Hg29Li4Mn2Se32 in Cmm2 by r2SCAN+rVV10 => shear modulus of elasticity 12 GPa, elastic modulus 32 GPa
CsY2Te3 in P-6m2 by r2SCAN+rVV10 => shear modulus of elasticity 21 GPa, elastic modulus 52 GPa
2H-AuAlO2 in P63/mmc, (10-10) surface by r2SCAN+rVV10 => surface energy γ 1.32 J/m²
CaPtY in Pnma by r2SCAN => compression modulus 61 GPa
Hf2Te11 in C2/m by r2SCAN+D4 => shear modulus of elasticity 12 GPa, elastic modulus 31 GPa
Ga2Ge5Ni4 in R-3m, (01-15)-oriented surface, spin-restricted by r2SCAN => vacuum work function 4.51 eV
Ta3Co4Si4 in Immm by r2SCAN => calculated energy gap 0.00 eV
Ag2CaSe4Si in I222 by r2SCAN+rVV10 => formation energy per atom -0.79 eV atom⁻¹